First-principles data

FePtPd2 (F-43m) by EAM (force field) → elastic constant C11 152.4 GPa, elastic constant C12 182.4 GPa, elastic constant C44 64.82 GPa